Within ωB97M-V/C-PCM//B3LYP-D4, the aqueous reaction NH2OH + H16OSi10 (SMILES O[SiH]1[SiH]2[SiH2][SiH]3[SiH2][SiH]([SiH2]2)[SiH2][SiH]1[SiH2]3) → H17NO2Si10 (SMILES NO[Si]1(O)[SiH]2[SiH2][SiH]3[SiH2][SiH]([SiH2]2)[SiH2][SiH]1[SiH2]3) + H2 (undissociated molecules at 1 mol/L in pure water, no explicit solvent) (remark: checked against only a few measurements) is found to have a ΔG of reaction (25 °C) of -70.2 kJ/mol.

Mo on In's site next to N on O's site in bixbyite In2O3 (space group Ia-3) (charge +1, spin 1/2, on the In site with 6 O at a mean 2.19 Å, about C1 symmetry, nucleus: In with 5 O at 2.16 to 2.19 Å and 1 N at 2.40 Å, 3.31 Å from the atom with the most spin) was studied in DD-PBE0 on HSE06 geometries (remark: the isotropic part lacks core polarization), where its isotropic part of the ¹¹⁵In hyperfine interaction equals 45.1 MHz and its axial hyperfine parameter b for indium-115 (with A∥ = a + 2b) equals -0.78 MHz.